{"compound": "OsAsP", "space_group": "#10", "method": "ensemble Monte Carlo (on r2SCAN's valleys corrected by HSE06)", "electron drift velocity reduction from E_peak to 2E_peak [%]": 16, "peak electron drift velocity [10⁷ cm/s]": 0.94, "field E at which electron v_d reaches 90% of v_max [kV/cm]": 75, "μ_e along the field (Monte Carlo) [cm²/Vs]": 200, "ensemble-averaged electron energy at a field strength of 100 kV/cm [eV]": 0.138, "electron ⟨v⟩ over the first 50 nm travelled at F = 100 kV/cm [10⁷ cm/s]": 0.97}